Calculated properties

crystal, symmetry, system, theory, result
NiO8Cl2, -, sheet, RPBE+U, conduction band minimum below the vacuum level 4.5 eV
NaLiTa2O6, Fm-3m, at a pressure of 2.5 GPa, PET-OMat-S (machine-learned potential), minimum optical phonon frequency ω_min at the Γ point (imaginary modes negative) -201.2 cm⁻¹